Simulation summary

4H-SiC (P63mc), Mg on Si's site next to Ti on Si's site, in its lowest form at each charge
functional: hybrid DFT (HSE06)
remark: not checked against measurements
minimum principal component of the elastic dipole tensor, charge state -1, Fermi level at the valence band maximum (positive for expansion): 13.3 eV
middle eigenvalue of the elastic dipole tensor, charge state -1, EF at the valence band maximum (positive for lattice expansion): 20.8 eV
most positive principal value of the elastic dipole tensor for charge state -1, Fermi level pinned at the VBM (positive for an expansive defect): 22.1 eV